* the gas-phase reaction Ta(NEt)Br3 → Ta(NEt)Br2 + Br: a collision-limit estimate on CCSD(T)//PBE0-D3(BJ) (remark: not checked against measurements) upper-bound log10 k(p→∞) at 200 °C, with k in s⁻¹ -27.5, upper-bound log10 k(p→∞) at 300 °C, with k in s⁻¹ -19.6, upper-bound log10 k(p→∞) at 400 °C, with k in s⁻¹ -14.1
* gas-phase reaction Fe(CO)4(CNMe) → Fe(CO)4 + CNMe, CNMe: methyl isocyanide: a collision-limit estimate on r2SCAN-D4//PBE0-D3(BJ) (remark: not checked against measurements; a ground state's spin is unsure) upper-bound log10 k(p→∞) at 200 °C, with k in s⁻¹ -3.1, upper-bound log10 k(p→∞) at 300 °C, with k in s⁻¹ 0.8, upper-bound log10 k(p→∞) at 400 °C, with k in s⁻¹ 3.5
* gas-phase reaction Co(triaz)2 → Co(triaz) + triaz, triaz: 1,3-diisopropyltriazenido: a collision-limit estimate on ωB97M(2)//PBE0-D3(BJ) (remark: not checked against measurements; a ground state's spin is unsure) upper-bound log10 k(p→∞) at 200 °C, with k in s⁻¹ -21.5, upper-bound log10 k(p→∞) at 300 °C, with k in s⁻¹ -14.3, upper-bound log10 k(p→∞) at 400 °C, with k in s⁻¹ -9.2
* gas-phase reaction AsMe2Cl → AsMe2 + Cl: a collision-limit estimate on r2SCAN-D4//PBE0-D3(BJ) (remark: not checked against measurements) upper-bound log10 k(p→∞) at 200 °C, with k in s⁻¹ -20.3, upper-bound log10 k(p→∞) at 300 °C, with k in s⁻¹ -13.9, upper-bound log10 k(p→∞) at 400 °C, with k in s⁻¹ -9.4
* gas-phase reaction [Mg(OEt)2]2 → 2 Mg(OEt)2: a collision-limit estimate on ωB97M(2)//PBE0-D3(BJ) (remark: not checked against measurements) upper-bound log10 k(p→∞) at 200 °C, with k in s⁻¹ -11.6, upper-bound log10 k(p→∞) at 300 °C, with k in s⁻¹ -6.1, upper-bound log10 k(p→∞) at 400 °C, with k in s⁻¹ -2.2
* the gas-phase reaction GeMe3(OMe) → GeMe2(OMe) + Me: a collision-limit estimate on PBE0-D3(BJ) (remark: not checked against measurements) upper-bound log10 k(p→∞) at 200 °C, with k in s⁻¹ -17.1, upper-bound log10 k(p→∞) at 300 °C, with k in s⁻¹ -10.8, upper-bound log10 k(p→∞) at 400 °C, with k in s⁻¹ -6.5
* gas-phase reaction SbF3 → SbF2 + F: a collision-limit estimate on ωB97M-V//PBE0-D3(BJ) (remark: not checked against measurements) upper-bound log10 k(p→∞) at 200 °C, with k in s⁻¹ -35.9, upper-bound log10 k(p→∞) at 300 °C, with k in s⁻¹ -26.6, upper-bound log10 k(p→∞) at 400 °C, with k in s⁻¹ -20.1
* gas-phase reaction AlH2(OH) → AlH(OH) + H: a collision-limit estimate on ωB97M(2)//PBE0-D3(BJ) (remark: not checked against measurements) upper-bound log10 k(p→∞) at 200 °C, with k in s⁻¹ -22.6, upper-bound log10 k(p→∞) at 300 °C, with k in s⁻¹ -15.7, upper-bound log10 k(p→∞) at 400 °C, with k in s⁻¹ -10.9
* gas-phase reaction PbBr3 → PbBr2 + Br: a collision-limit estimate on ωB97M(2)//PBE0-D3(BJ) (remark: not checked against measurements) upper-bound log10 k(p→∞) at 200 °C, with k in s⁻¹ 8.1, upper-bound log10 k(p→∞) at 300 °C, with k in s⁻¹ 9.5, upper-bound log10 k(p→∞) at 400 °C, with k in s⁻¹ 10.5
* gas-phase reaction TaCl3(OiPr)2 → TaCl3(OiPr) + OiPr: a collision-limit estimate on ωB97M(2)//PBE0-D3(BJ) (remark: not checked against measurements) upper-bound log10 k(p→∞) at 200 °C, with k in s⁻¹ -26.4, upper-bound log10 k(p→∞) at 300 °C, with k in s⁻¹ -18.2, upper-bound log10 k(p→∞) at 400 °C, with k in s⁻¹ -12.4
* gas-phase reaction Sn(NH2)2 → Sn(NH2) + NH2: a collision-limit estimate on PBE0-D3(BJ) (remark: not checked against measurements) upper-bound log10 k(p→∞) at 200 °C, with k in s⁻¹ -16.4, upper-bound log10 k(p→∞) at 300 °C, with k in s⁻¹ -10.6, upper-bound log10 k(p→∞) at 400 °C, with k in s⁻¹ -6.5
* gas-phase reaction [La(iBu)3]2 → 2 La(iBu)3: a collision-limit estimate on ωB97M(2)//PBE0-D3(BJ) (remark: not checked against measurements) upper-bound log10 k(p→∞) at 200 °C, with k in s⁻¹ -0.3, upper-bound log10 k(p→∞) at 300 °C, with k in s⁻¹ 3.1, upper-bound log10 k(p→∞) at 400 °C, with k in s⁻¹ 5.6